Relaxed structures from a DFT study of these cases:
- C on O's site with added H near the interface of amorphous HfO2 on amorphous InGaZnO4
- C on O's site near the interface of amorphous HfO2 on amorphous InGaZnO4

They can include metastable forms and reference structures, such as a clean host or a free molecule. Learned potentials proposed many of the starting structures, and made any amorphous part.

A periodic cell (CGa20HHf40In20O159Zn20, charge +7), relaxed in r2SCAN:
261
Lattice="11 0 0 0 11 0 0 0 26.3517" pbc="T T T"
O 7.853 1.004 0.132
O 6.022 8.354 0.197
O 4.347 5.685 0.346
O 5.234 0.022 0.392
O 1.187 6.205 0.405
O 10.316 7.413 0.465
O 3.38 8.23 0.735
C 0.063 6.469 0.921
Zn 5.034 1.924 0.966
In 9.635 2.351 0.978
Ga 1.362 4.301 0.994
H 7.104 2.96 1.176
O 7.281 5.595 1.674
O 7.686 9.662 1.678
O 0.764 9.918 1.713
In 9.737 9.23 1.802
In 4.734 9.597 1.813
In 1.863 0.862 1.907
O 0.734 2.636 1.899
O 10.663 5.707 1.884
Zn 6.959 7.638 1.853
O 6.613 2.683 1.971
In 3.596 6.52 2.027
Zn 7.387 0.6 2.1
O 3.694 1.958 2.38
O 2.267 4.835 2.583
Ga 8.857 5.579 2.717
O 8.803 7.485 2.74
O 9.362 3.779 2.826
O 9.138 1.108 2.88
Zn 6.295 4.374 2.92
O 5.164 7.823 2.855
O 3.027 10.325 2.92
O 1.71 7.469 3.045
O 5.859 10.967 3.191
Zn 3.646 3.6 3.345
O 4.728 5.244 3.502
Ga 1.447 9.257 3.493
Zn 4.101 0.714 3.901
In 0.295 3.098 3.884
O 10.365 9.336 3.939
Zn 8.338 2.58 4.041
Ga 1.65 5.965 4.033
O 1.086 1.054 4.225
O 8.017 5.82 4.532
In 9.98 0.284 4.744
O 6.736 3.316 4.776
In 5.28 7.087 4.783
In 8.816 7.868 4.797
Ga 6.504 10.354 4.804
O 1.196 4.555 5.066
O 6.853 8.582 5.058
O 3.771 2.76 5.192
O 3.079 6.513 5.214
O 9.917 2.548 5.342
O 2.003 9.384 5.292
O 7.911 0.341 5.501
O 4.963 0.139 5.648
Ga 7.188 4.781 5.824
Zn 5.481 2.2 5.923
In 3.373 4.584 6.121
In 1.722 0.419 6.183
O 5.522 5.579 6.266
Ga 2.675 7.998 6.32
O 10.802 10.685 6.585
O 9.594 7.562 6.66
O 4.516 8.273 6.664
Ga 10.411 3.174 7.045
Zn 10.992 8.807 7.144
Ga 4.65 10.078 7.197
Ga 7.751 0.738 7.356
O 8.096 4.755 7.392
O 0.892 1.999 7.526
O 6.464 2.106 7.549
O 1.495 7.535 7.572
O 10.687 4.85 7.723
O 2.944 10.572 7.699
Zn 5.547 6.857 7.801
O 9.148 2.106 7.926
Ga 9.254 6.184 7.852
O 2.836 4.542 8.047
O 6.137 10.46 8.146
O 8.724 10.557 8.352
Zn 1.275 5.785 8.462
O 7.364 7.101 8.59
In 10.527 0.61 8.765
Zn 2.078 2.824 8.794
In 7.721 3.349 8.978
O 0.397 9.589 8.955
Zn 5.503 1.253 9.207
In 7.602 9.09 9.17
O 4.009 2.58 9.307
O 4.55 6.296 9.347
Ga 2.226 9.884 9.364
O 10.173 6.761 9.487
Ga 4.283 4.418 9.656
O 3.649 8.829 9.844
O 6.178 4.405 10.119
O 1.828 0.358 10.309
O 7.085 1.779 10.285
O 2.082 5.747 10.279
Ga 10.767 8.422 10.273
O 1.469 2.889 10.646
O 8.882 3.965 10.633
In 6.394 6.55 10.602
Ga 3.159 7.183 10.628
O 10.008 1.158 10.724
O 4.795 0.433 10.804
O 6.363 8.748 10.807
O 9.135 9.145 10.769
Ga 9.601 5.644 10.886
O 1.404 8.241 11.14
Ga 4.803 9.681 11.113
In 3.227 1.722 11.229
In 8.196 0.453 11.421
O 3.729 4.053 11.578
Ga 1.724 4.442 11.569
Zn 0.532 0.401 11.725
Zn 6.839 3.267 11.744
O 8.193 6.483 11.68
O 4.602 6.786 11.919
O 10.932 4.996 11.963
In 9.837 3.043 12.34
O 10.958 9.827 12.736
Ga 4.517 5.172 12.8
In 8.746 8.498 12.792
O 4.268 9.357 12.803
O 7.964 2.087 12.922
Ga 1.044 8.318 13.034
O 2.82 1.026 13.18
O 6.242 4.505 13.171
O 7.962 10.469 13.204
O 10.972 1.59 13.273
O 10.449 7.317 13.347
O 1.591 3.951 13.441
O 2.015 6.677 13.4
Zn 5.584 8.175 13.456
Zn 7.855 5.757 13.669
O 7.274 7.578 13.87
O 9.425 4.503 14.016
Hf 0.285 5.583 14.085
Zn 3.359 10.352 14.127
Zn 10.448 10.821 14.219
Hf 1.671 2.18 14.362
O 4.229 5.419 14.61
Hf 7.601 0.976 14.734
O 1.924 8.879 14.687
O 5.86 2.281 15.1
Hf 3.034 7.077 15.174
Hf 5.705 4.243 15.343
O 4.762 8.12 15.259
O 0.877 0.362 15.572
O 9.154 10.96 15.61
O 6.183 10.865 15.713
O 8.678 2.407 15.83
O 3.128 2.65 15.768
O 0.395 2.891 15.825
O 7.346 5.28 15.79
O 1.722 5.569 15.802
O 10.279 6.026 15.877
O 3.521 10.671 16.05
Hf 9.196 4.342 16.204
Hf 4.648 1.265 16.467
Hf 5.845 9.079 16.642
Hf 10.299 1.322 16.726
O 7.624 8.338 16.699
Hf 1.443 9.722 16.669
O 2.501 7.816 17.055
O 10.91 8.308 17.052
Hf 1.882 3.394 17.337
O 5.423 4.298 17.306
Hf 0.668 6.426 17.35
O 10.894 4.268 17.655
O 5.196 7.392 17.854
Hf 9.107 8.947 17.891
O 10.549 10.637 17.901
O 5.949 1.44 18.013
Hf 6.761 6.058 18.025
O 8.34 4.638 18.076
O 3.566 2.289 18.22
O 1.15 1.829 18.322
O 2.35 10.187 18.356
O 9.482 2.033 18.466
O 2.167 5.156 18.479
O 5.204 9.883 18.515
O 8.046 10.505 18.626
Hf 3.697 8.434 18.929
Hf 5.337 3.169 19.05
O 8.172 7.319 18.953
O 10.632 6.125 19.216
Hf 9.815 3.902 19.351
Hf 2.615 0.874 19.54
O 5.94 5.253 19.642
O 1.803 7.726 19.562
Hf 6.368 0.191 19.704
Hf 9.678 0.437 19.713
O 10.066 8.956 19.954
O 6.956 2.487 20.13
O 4.634 1.236 20.329
Hf 1.397 5.722 20.25
O 4.2 3.77 20.647
O 0.547 3.948 20.616
Hf 9.305 7.061 20.594
O 3.056 9.904 20.571
O 0.525 0.21 20.651
O 4.367 7.554 20.663
Hf 1.026 9.083 20.816
O 8.868 5 20.887
O 8.178 0.072 21.049
O 9.613 2.309 20.975
O 2.342 1.97 21.296
Hf 4.71 5.567 21.376
O 6.001 9.887 21.47
O 0.228 7.117 21.572
Hf 7.671 3.482 21.692
O 2.606 5.851 21.846
Hf 0.463 2.26 21.852
O 7.983 7.808 21.968
Hf 4.201 2.286 22.195
O 6.584 5.218 22.209
Hf 4.171 9.252 22.18
O 2.13 8.653 22.527
Hf 7.739 9.949 22.607
O 4.088 0.197 22.826
O 6.278 2.358 22.846
O 4.27 4.253 23.077
O 9.767 9.296 23.149
Hf 1.62 6.884 23.263
O 5.154 7.64 23.284
Hf 6.962 6.765 23.414
O 0.742 0.927 23.492
O 8.646 3.296 23.477
O 0.463 3.467 23.552
O 8.634 0.507 23.851
O 3.294 2.157 24.185
O 10.897 6.274 24.165
O 6.274 0.045 24.413
O 7.61 8.608 24.4
Hf 9.9 4.477 24.549
Hf 10.411 10.804 24.458
Hf 7.348 2.027 24.628
O 3.014 6.294 24.557
O 8.504 6.116 24.715
Hf 9.694 7.931 24.715
O 3.739 9.341 24.74
Hf 4.217 0.307 24.819
O 0.568 8.961 24.808
O 5.865 5.746 24.888
Hf 1.355 2.259 25.036
Hf 4.184 4.285 25.057
Hf 4.506 7.402 25.386
O 5.544 2.781 25.604
O 10.82 1.163 25.963
O 8.367 3.548 25.951
O 9.325 9.612 25.971
Hf 7.223 9.993 25.962
O 2.441 0.508 26.147
O 10.983 3.787 26.09
O 2.573 3.568 26.16
Zn 7.202 5.146 26.154
In 1.919 9.385 26.236

A periodic cell (CGa20HHf40In20O159Zn20, charge +7), relaxed in r2SCAN:
261
Lattice="11 0 0 0 11 0 0 0 26.3517" pbc="T T T"
O 7.856 0.984 0.056
O 6.022 8.323 0.243
O 5.229 0.002 0.395
O 4.204 5.658 0.466
O 1.069 5.997 0.504
O 10.254 7.291 0.463
In 9.621 2.106 0.778
O 3.353 8.19 0.788
C 10.876 6.235 0.854
Zn 4.966 1.913 0.952
Ga 1.286 4.119 1.034
H 7.035 2.99 1.196
O 10.275 5.334 1.572
O 7.697 9.819 1.632
In 9.71 9.227 1.74
O 0.756 9.85 1.659
In 1.852 0.76 1.825
O 7.415 5.47 1.793
Zn 6.865 7.556 1.847
In 4.736 9.572 1.833
O 0.558 2.474 1.895
O 6.533 2.691 1.975
Zn 7.305 0.686 2.082
In 3.412 6.498 2.19
O 3.601 1.934 2.36
O 8.623 7.665 2.7
O 9.061 1.37 2.807
O 1.886 4.605 2.822
Ga 8.937 5.862 2.876
O 5.139 7.796 2.897
O 3.013 10.267 2.911
Zn 6.271 4.412 3.002
O 1.628 7.349 3.044
O 5.815 10.997 3.205
Zn 3.622 3.58 3.333
O 4.602 5.211 3.488
Ga 1.454 9.153 3.456
Zn 4.038 0.696 3.919
In 0.7 2.96 3.933
O 10.368 9.376 3.862
O 1.191 0.93 4.215
Ga 1.111 5.912 4.228
O 10.241 6.022 4.227
Zn 8.24 2.398 4.282
O 7.526 6.034 4.532
In 10.065 0.311 4.637
O 6.722 3.372 4.787
In 5.546 7.125 4.798
In 8.97 7.863 4.826
Ga 6.517 10.423 4.81
O 10.007 2.62 5.131
O 7.002 8.716 5.115
O 3.747 2.715 5.175
O 2.696 6.393 5.245
O 1.925 9.308 5.282
O 7.949 0.543 5.358
O 1.169 4.262 5.446
O 4.957 0.129 5.675
Ga 7.072 4.831 5.887
Zn 5.396 2.201 5.986
In 3.271 4.567 6.128
In 1.741 0.331 6.218
O 5.372 5.565 6.293
Ga 2.634 7.918 6.286
O 10.758 10.728 6.53
O 4.499 8.227 6.551
Ga 10.685 3.354 6.819
O 9.567 7.703 6.771
Ga 7.93 0.967 7.223
Zn 0.038 8.861 7.187
Ga 4.606 10.017 7.197
O 8.096 4.868 7.367
O 0.975 2.011 7.47
O 6.534 2.159 7.486
O 9.282 2.279 7.726
O 1.569 7.64 7.715
O 2.906 10.481 7.717
O 10.716 4.939 7.772
Zn 5.48 6.883 7.795
Ga 9.294 6.25 7.863
O 2.883 4.515 8.121
O 5.992 10.43 8.243
O 8.652 10.717 8.311
Zn 1.33 5.83 8.512
O 7.294 7.181 8.566
In 10.516 0.73 8.684
Zn 2.155 2.756 8.811
In 7.832 3.413 8.927
O 0.349 9.731 8.957
In 7.54 9.182 9.103
Zn 5.6 1.198 9.218
O 4.103 2.513 9.284
O 4.553 6.282 9.357
Ga 2.198 9.789 9.446
O 10.137 6.854 9.517
Ga 4.353 4.374 9.604
O 3.725 8.832 9.856
O 6.237 4.424 10.066
O 7.207 1.821 10.187
O 2.059 5.817 10.34
Ga 10.71 8.536 10.261
O 2.017 0.319 10.378
O 8.917 4.022 10.615
In 6.433 6.587 10.558
Ga 3.252 7.17 10.602
O 10.065 1.226 10.668
O 1.551 2.856 10.659
O 9.074 9.264 10.728
O 6.402 8.771 10.834
Ga 9.639 5.698 10.901
O 5.021 0.496 10.972
O 1.401 8.36 11.026
Ga 4.845 9.722 11.126
In 3.361 1.717 11.258
In 8.251 0.458 11.359
O 3.784 4.052 11.527
Ga 1.766 4.436 11.55
Zn 0.608 0.489 11.658
Zn 6.889 3.281 11.682
O 8.206 6.513 11.681
O 10.962 4.99 11.949
O 4.666 6.78 11.916
In 9.857 3.065 12.314
In 8.695 8.518 12.75
O 0 9.892 12.653
Ga 4.568 5.156 12.766
O 4.213 9.326 12.777
O 7.997 2.097 12.871
Ga 1.064 8.374 12.955
O 2.909 1.077 13.223
O 0.026 1.631 13.237
O 6.273 4.479 13.161
O 7.972 10.497 13.16
O 2.015 6.734 13.34
O 10.455 7.367 13.257
O 1.639 4 13.431
Zn 5.56 8.154 13.418
Zn 7.839 5.772 13.657
O 7.26 7.594 13.873
O 9.436 4.534 13.99
Hf 0.288 5.636 14.04
Zn 3.376 10.363 14.117
Zn 10.484 10.85 14.155
Hf 1.707 2.226 14.339
O 4.236 5.428 14.57
Hf 7.612 0.981 14.681
O 1.912 8.896 14.665
O 5.875 2.283 15.08
Hf 3.033 7.098 15.123
O 4.766 8.127 15.242
Hf 5.687 4.239 15.335
O 9.174 10.978 15.54
O 0.885 0.358 15.553
O 6.202 10.863 15.69
O 8.697 2.42 15.785
O 3.158 2.678 15.776
O 0.433 2.871 15.825
O 7.331 5.275 15.775
O 1.718 5.612 15.75
O 10.28 6.044 15.849
O 3.533 10.672 16.046
Hf 9.189 4.361 16.166
Hf 4.665 1.259 16.443
Hf 5.863 9.073 16.615
Hf 1.44 9.716 16.638
Hf 10.297 1.313 16.682
O 7.643 8.336 16.683
O 2.515 7.812 17.031
O 10.92 8.296 17.054
Hf 1.885 3.366 17.344
O 5.432 4.275 17.311
Hf 0.68 6.415 17.328
O 10.893 4.271 17.621
O 5.205 7.374 17.833
Hf 9.112 8.916 17.89
O 10.528 10.628 17.874
O 5.943 1.415 18.009
Hf 6.742 6.025 18.038
O 8.34 4.63 18.054
O 3.567 2.266 18.224
O 1.151 1.815 18.341
O 2.34 10.161 18.34
O 9.479 2.024 18.429
O 2.164 5.139 18.465
O 5.203 9.856 18.5
O 8.04 10.482 18.608
Hf 3.689 8.407 18.89
O 8.156 7.297 18.957
Hf 5.326 3.144 19.055
O 10.625 6.099 19.214
Hf 9.814 3.889 19.313
Hf 2.624 0.841 19.522
O 1.794 7.692 19.537
Hf 6.36 0.157 19.686
Hf 9.662 0.427 19.676
O 5.933 5.222 19.664
O 10.057 8.917 19.947
O 6.956 2.452 20.107
Hf 1.391 5.7 20.247
O 4.638 1.203 20.33
O 3.058 9.863 20.547
O 0.507 0.179 20.627
O 0.547 3.915 20.587
Hf 9.291 7.027 20.592
O 4.351 7.513 20.641
O 4.208 3.739 20.682
Hf 1.021 9.052 20.788
O 9.598 2.282 20.94
O 8.854 4.965 20.868
O 8.174 0.02 21.035
O 2.346 1.927 21.282
Hf 4.692 5.545 21.412
O 5.995 9.826 21.458
O 0.224 7.086 21.57
Hf 7.667 3.451 21.658
Hf 0.458 2.214 21.796
O 2.591 5.83 21.863
O 7.942 7.721 21.985
Hf 4.162 9.177 22.144
Hf 4.194 2.244 22.202
O 6.566 5.156 22.248
O 2.119 8.63 22.506
Hf 7.728 9.875 22.573
O 4.074 0.124 22.818
O 6.261 2.309 22.812
O 4.247 4.218 23.134
O 9.746 9.183 23.115
Hf 1.597 6.873 23.279
O 5.092 7.521 23.274
O 0.737 0.847 23.428
O 8.635 3.231 23.448
O 0.464 3.388 23.503
Hf 6.912 6.704 23.453
O 8.635 0.431 23.826
O 3.298 2.09 24.188
O 10.881 6.184 24.157
O 6.265 0.014 24.406
O 7.576 8.546 24.403
Hf 10.417 10.693 24.357
Hf 9.905 4.382 24.517
Hf 7.314 1.984 24.58
O 2.967 6.257 24.603
O 8.485 6.031 24.727
Hf 9.66 7.833 24.706
Hf 4.211 0.223 24.807
O 0.573 8.806 24.763
O 3.738 9.258 24.77
Hf 1.364 2.157 24.978
O 5.844 5.717 25.027
Hf 4.153 4.249 25.114
Hf 4.454 7.33 25.48
O 5.544 2.764 25.6
O 10.89 0.957 25.911
O 8.39 3.491 25.934
O 9.331 9.532 25.928
O 0.003 3.569 26.001
Hf 7.22 9.963 25.955
O 2.452 0.42 26.11
O 2.56 3.445 26.221
Zn 7.281 5.111 26.224
In 1.9 9.295 26.206

A periodic cell (CGa20HHf40In20O159Zn20, charge +6, net moment 1 μB), relaxed in r2SCAN:
261
Lattice="11 0 0 0 11 0 0 0 26.3517" pbc="T T T"
O 7.826 1.021 0.111
O 6.028 8.345 0.182
O 5.202 0.025 0.414
O 4.28 5.727 0.388
O 1.066 6.206 0.409
O 10.136 7.343 0.375
C 10.935 6.484 0.788
O 3.367 8.264 0.763
In 9.588 2.353 0.931
Ga 1.361 4.238 0.944
Zn 4.959 1.95 0.99
H 7.054 2.999 1.214
O 7.306 5.601 1.742
O 7.662 9.686 1.666
O 0.756 9.93 1.696
Zn 6.979 7.615 1.848
In 9.712 9.309 1.812
O 0.67 2.644 1.875
In 4.718 9.616 1.88
In 1.821 0.884 2.011
O 6.545 2.702 1.988
Zn 7.334 0.628 2.074
In 3.538 6.539 2.132
O 3.618 2.027 2.379
O 2.119 4.917 2.467
O 9.263 3.777 2.618
O 8.846 7.499 2.681
O 9.113 1.101 2.827
Zn 6.225 4.411 2.945
Ga 8.938 5.608 2.909
O 5.196 7.817 2.868
O 3.035 10.358 2.991
O 1.779 7.487 3.055
O 5.854 0.008 3.212
Zn 3.337 3.622 3.444
Ga 1.469 9.24 3.498
O 4.628 5.203 3.577
In 0.149 3.374 3.794
O 10.378 9.371 3.917
Zn 4.133 0.837 3.954
Zn 8.307 2.563 3.961
O 10.559 5.642 3.999
Ga 1.391 5.957 4.08
O 1.064 1.045 4.181
O 7.719 5.959 4.527
In 10.039 0.344 4.689
O 6.798 3.343 4.809
In 5.505 7.049 4.765
In 8.969 7.839 4.76
Ga 6.568 10.366 4.8
O 1.722 4.187 4.871
O 7.002 8.623 5.031
O 3.89 2.565 5.21
O 2.907 6.456 5.245
O 9.927 2.611 5.279
O 1.904 9.35 5.339
O 7.967 0.422 5.457
O 5.059 0.082 5.682
Ga 7.207 4.795 5.883
Zn 5.581 2.148 5.953
In 3.494 4.538 6.04
In 1.763 0.445 6.124
O 5.515 5.55 6.312
Ga 2.7 7.957 6.274
O 4.55 8.256 6.577
O 10.803 10.755 6.576
O 9.705 7.595 6.651
Ga 10.552 3.149 6.966
Zn 0.112 8.866 7.075
Ga 4.666 10.046 7.192
Ga 7.92 0.854 7.291
O 8.232 4.825 7.389
O 0.975 1.981 7.511
O 10.938 4.846 7.537
O 6.576 2.122 7.559
Ga 9.556 6.119 7.722
O 1.621 7.604 7.677
O 2.954 10.56 7.661
Zn 5.453 6.904 7.803
O 9.259 2.17 7.899
O 2.993 4.477 8.017
O 6.033 10.436 8.287
Zn 1.501 5.78 8.396
O 8.694 10.636 8.387
O 7.199 7.19 8.61
In 10.572 0.615 8.75
Zn 2.185 2.777 8.766
O 0.416 9.613 8.931
In 7.774 3.386 8.958
Zn 5.573 1.187 9.242
In 7.56 9.132 9.159
O 4.093 2.518 9.322
Ga 2.262 9.856 9.317
O 4.522 6.288 9.371
O 10.195 6.722 9.43
Ga 4.335 4.387 9.616
O 3.698 8.841 9.865
O 6.219 4.418 10.089
Ga 10.791 8.398 10.205
O 1.927 0.316 10.32
O 7.153 1.808 10.266
O 2.091 5.735 10.273
O 1.521 2.856 10.612
O 8.956 3.957 10.584
In 6.403 6.588 10.563
Ga 3.178 7.177 10.617
O 10.054 1.149 10.712
O 9.167 9.118 10.722
Ga 9.627 5.644 10.852
O 6.425 8.799 10.916
O 4.938 0.48 10.971
O 1.411 8.214 11.102
Ga 4.829 9.706 11.145
In 3.289 1.707 11.238
In 8.227 0.442 11.388
Ga 1.74 4.413 11.535
O 3.759 4.033 11.555
Zn 0.593 0.402 11.701
Zn 6.823 3.237 11.718
O 8.209 6.46 11.651
O 10.951 4.989 11.945
O 4.628 6.779 11.921
In 9.842 3.034 12.313
In 8.721 8.47 12.725
O 0.017 9.84 12.712
Ga 4.535 5.157 12.774
O 4.216 9.312 12.802
O 7.971 2.079 12.905
Ga 1.052 8.314 12.999
O 2.82 1.02 13.187
O 6.252 4.477 13.158
O 8.041 10.47 13.187
O 10.972 1.588 13.261
O 10.449 7.319 13.316
O 1.603 3.946 13.418
O 2.018 6.677 13.387
Zn 5.564 8.135 13.427
Zn 7.855 5.744 13.633
O 7.269 7.562 13.844
O 9.428 4.498 13.994
Hf 0.287 5.585 14.052
Zn 3.345 10.34 14.118
Zn 10.422 10.805 14.178
Hf 1.662 2.178 14.343
O 4.231 5.405 14.587
Hf 7.607 0.969 14.708
O 1.914 8.859 14.691
O 5.857 2.272 15.085
Hf 3.031 7.066 15.161
Hf 5.705 4.234 15.324
O 4.765 8.096 15.253
O 0.868 0.349 15.56
O 9.152 10.954 15.597
O 6.183 10.856 15.69
O 8.674 2.402 15.806
O 3.12 2.639 15.76
O 0.39 2.885 15.815
O 7.343 5.271 15.772
O 1.722 5.558 15.79
O 10.28 6.022 15.853
O 3.526 10.654 16.043
Hf 9.194 4.34 16.178
Hf 4.641 1.258 16.446
Hf 5.833 9.075 16.625
Hf 1.434 9.709 16.65
Hf 10.294 1.31 16.703
O 7.61 8.33 16.689
O 10.899 8.3 17.045
O 2.494 7.801 17.051
Hf 1.873 3.389 17.323
O 5.417 4.29 17.292
Hf 0.659 6.417 17.332
O 10.885 4.268 17.64
O 5.185 7.385 17.85
Hf 9.094 8.94 17.881
O 10.532 10.632 17.891
O 5.93 1.432 18
Hf 6.745 6.047 18.014
O 8.332 4.636 18.055
O 3.55 2.285 18.212
O 1.136 1.825 18.309
O 2.34 10.178 18.341
O 9.468 2.031 18.44
O 2.153 5.151 18.474
O 5.19 9.873 18.506
O 8.027 10.499 18.607
O 8.149 7.314 18.947
Hf 3.682 8.427 18.922
Hf 5.316 3.163 19.038
O 10.615 6.123 19.202
Hf 9.8 3.897 19.331
Hf 2.598 0.866 19.526
O 5.927 5.239 19.635
O 1.786 7.725 19.558
Hf 6.348 0.184 19.691
Hf 9.658 0.438 19.692
O 10.043 8.947 19.941
O 6.938 2.481 20.11
Hf 1.375 5.723 20.241
O 4.616 1.226 20.319
O 0.504 0.201 20.631
O 4.184 3.764 20.644
O 0.526 3.948 20.604
Hf 9.283 7.054 20.585
O 3.035 9.898 20.567
O 4.348 7.542 20.657
Hf 1.003 9.081 20.81
O 9.599 2.301 20.946
O 8.844 4.994 20.866
O 8.15 0.073 21.024
O 2.319 1.965 21.277
Hf 4.683 5.562 21.372
O 5.98 9.875 21.461
O 0.206 7.117 21.562
Hf 7.637 3.491 21.672
Hf 0.44 2.256 21.835
O 2.582 5.845 21.842
O 7.975 7.789 21.98
Hf 4.176 2.278 22.193
O 6.554 5.226 22.209
Hf 4.145 9.255 22.188
O 2.103 8.653 22.527
Hf 7.715 9.957 22.589
O 4.082 0.189 22.826
O 6.246 2.363 22.826
O 4.25 4.26 23.085
O 9.757 9.321 23.097
Hf 1.606 6.881 23.263
O 5.104 7.645 23.303
O 8.623 3.285 23.435
Hf 6.907 6.771 23.425
O 0.72 0.912 23.465
O 0.427 3.457 23.533
O 8.601 0.511 23.829
O 3.251 2.131 24.143
O 10.87 6.277 24.142
O 6.244 0.06 24.418
O 7.58 8.631 24.368
Hf 10.377 10.811 24.443
Hf 9.856 4.476 24.52
Hf 7.309 2.037 24.617
O 2.983 6.303 24.571
Hf 9.648 7.946 24.63
O 8.472 6.125 24.677
Hf 4.194 0.326 24.835
O 0.53 8.948 24.834
O 3.702 9.361 24.758
O 5.85 5.753 24.936
Hf 1.339 2.24 25.01
Hf 4.184 4.323 25.065
Hf 4.469 7.42 25.452
O 5.485 2.755 25.59
O 10.773 1.181 25.916
O 8.321 3.564 25.89
O 9.292 9.61 25.942
Hf 7.191 9.997 25.96
O 2.552 3.578 26.089
O 10.945 3.819 26.073
O 2.411 0.553 26.154
Zn 7.22 5.192 26.222
In 1.914 9.437 26.24
